Calculated properties

[rVV10] V2WS2Se4 (space group Cm, monoclinic): density of states within about 0.2 eV of the Fermi energy = 0.408 states/eV per atom, spin polarization near EF = 6.35 %, G_Hill = 27.84 GPa, aggregate Young's modulus Y (VRH) = 69.97 GPa, highest spin magnetic moment among all atomic sites = 0.795 μB, VRH Poisson's ratio = 0.257
[OFR2] Ta6C3N (space group R3, rhombohedral): density of states within about 0.2 eV of the Fermi energy = 0.458 states/eV per atom